Simulation summary

With PBEsol, we obtain for InGaTe3 (P63/mmc, No. 194) a lowest ω_opt(Γ) (< 0 if imaginary) of -98.95 cm^-1.
With PBE+D3(BJ), we obtain for LiO8 (C2/m, No. 12) a computed VBM–CBM gap of 0.00 eV.
Calculations on Ga2AlSb3 (Pm, No. 6) (+2% uniaxial strain along [001]) with PBEsol yield a computed VBM–CBM gap of 0.20 eV.
Calculations on GdBiV2O8 (I-4m2, No. 119) with r2SCAN yield a largest single-site spin moment (m_max) of 6.894 Bohr magnetons.
Calculations on Na2TaNbO6 (Pm) with r2SCAN (remark: doubtful: it includes the strain energy of another functional's geometry) yield a formation energy per atom of -2.81 eV atom⁻¹.
With PBE, we obtain for CoFe3 (P4/mmm, No. 123) (-0.75% biaxial strain in the (001) plane) an average DOS within approximately ±0.2 eV of the Fermi level of 0.643 states/eV per atom, a mean carrier speed at the Fermi energy of 3.227 10⁵ m/s, a spin polarization ratio near the Fermi energy of 8.15 % and a largest single-site spin moment (m_max) of 2.578 Bohr magnetons.
Calculations on ZrSi2O6 (C2) (on the lattice of GeSi2O6) with PBEsol yield a computed VBM–CBM gap of 5.18 eV.
Calculations on MoSi2C3 (P3m1, No. 156) (+0.5% biaxial strain in the (0001) plane) with PET-OMat-S (machine-learned potential) yield an E(ε) − E(0) of 0.821 meV atom⁻¹ and a direction-averaged in-plane stress σip (positive for tension) of 2.229 GPa.